Computed values

formula	symmetry	system	theory	remark	result
monoclinic Y6RhZn	No. 12	silver substituting for zinc, 1 in every 4 substituted	r2SCAN+SOC	doubtful: it includes the strain energy of another functional's geometry	energy of substitution 0.2 eV
tetragonal Rh2ZnIn2	No. 127	(100) surface plane, 6.5-Å-thick slab	r2SCAN meta-GGA	-	⟨dNN⟩ 2.579 Å; geometric slab thickness excluding atomic radii 5.335 Å; minimum distance between any two atoms 2.492 Å
Ta2NbRu	Fm-3m	(110) surface, 9.0 Å film	SevenNet-0 (machine-learned potential)	-	E_surf 2.2 J/m²
monoclinic CdHg2Se3	No. 9	(010) surface plane, 13.0-Å-thick slab	HSE06 hybrid DFT	doubtful: it includes the strain energy of another functional's geometry	E_surf 0.2 J/m²
Nb3V2C2N3	P3m1	neutral C vacancy (next to 3 Nb and 3 V), 40-atom cell, from the pure elements	r2SCAN meta-GGA	-	E_f 1.4 eV
monoclinic ordered W0.25Mo0.75SeTe	No. 8	freestanding sheet, 1-layer-thick film	r2SCAN+D3(BJ)-ATM	-	computed band gap 1.4 eV
trigonal TlGeSbBr6	No. 149	neutral lithium in an interstitial position, relative to the pure elements, supercell of 27 atoms	PET-OMat-S (machine-learned potential)	-	E_f -1.3 eV
trigonal ordered Cs0.5K0.5NaTe	No. 164	-	HSE12	-	computed band gap 3.0 eV
trigonal PdAu2Cu4Sn5	No. 156	neutral palladium antisite on the copper site (site 3 of 4), 36-atom supercell	DFT (PBEsol)	-	N(E) within ~0.4 eV of EF 0.418 states/eV per atom
monoclinic Sc2Ga3AlN6	No. 12	(100) surface plane, 13.6-Å-thick slab	r2SCAN+SOC	-	E_surf 2.3 J/m²
hexagonal LaY2In6	No. 191	neutral yttrium antisite on the indium site, relative to the pure elements, supercell of 27 atoms	r2SCAN+SOC	doubtful: it includes the strain energy of another functional's geometry	E_f 0.6 eV
cubic TaPtCuZn	No. 216	-	DFT (PBEsol)	-	formation energy per atom -0.3 eV atom⁻¹
monoclinic SnSi2Ge3	No. 12	(110) surface plane, H-terminated 7.9 Å slab	r2SCAN meta-GGA	-	computed band gap 1.2 eV
rhombohedral SrNiSi2	No. 166	indium substituting for silicon, 1 in every 16 substituted	r2SCAN+SOC	doubtful: it includes the strain energy of another functional's geometry	energy of substitution 1.0 eV
trigonal CdGa2HfO6	No. 164	(11-20) surface plane, 6.8-Å-thick slab	HISS	-	conduction band minimum below the vacuum level 3.0 eV
TlSe-type In0.5Ga0.5Te	-	tin substituting for tellurium, 1 in every 16 substituted	r2SCAN meta-GGA	-	energy of substitution 1.7 eV